DFT results

Within HSEsol, Zr substituting for Hf in HfIrRhSn (I-4m2) (1 in 8) (remark: doubtful) is found to have an electronic DOS in a window of about ±0.4 eV centered on the Fermi energy of 0.131 states/eV per atom. A S substitutional on O (S_O) in Ba2ScAsO6 (Fm-3m, cubic) (substitution level 1/24) was studied in HSE06, where its substitutional energy equals 4.35 eV.